First-principles data

crystal & symmetry & method & remark & result \\
\hline
Sr$_2$Pd$_6$Si(331) surface & No. 225 & r2SCAN & perhaps lowered by a distortion & surface energy 1.26 J/m² \\
LiCoV$_4$O$_8$ & No. 44 & r2SCAN+U & - & largest atomic moment 2.47 μB; magnetisation 0.32 T; lead of parallel spins over the best other order -30 meV per magnetic atom \\